Calculated properties

vdW-DF3-opt2 gives tetragonal zirconium silicide Zr2Si (space group I4/mcm, no. 140) a density of electronic states g(E) within roughly 0.4 eV on either side of the Fermi level of 0.617 states/eV per atom.
r²SCAN+SOC predicts that a neutral missing Mo atom in trigonal V-Mo compound V5Mo (space group P-3m1, no. 164) (36-atom cell) has a density of electronic states g(E) within roughly 0.4 eV on either side of the Fermi level of 1.385 states/eV per atom.
DFT-PBEsol gives a substitutional Hf impurity at the Nb site in tetragonal Nb-Mo compound NbMo3 (space group P4/mmm, no. 123) (1 in 8) a density of electronic states g(E) within roughly 0.4 eV on either side of the Fermi level of 0.559 states/eV per atom.
TM predicts that a neutral missing N atom (site 4 of 5) in orthorhombic Hf3Zr3CN5 (space group Pmm2, no. 25) (24-atom cell) has a density of electronic states g(E) within roughly 0.4 eV on either side of the Fermi level of 0.313 states/eV per atom.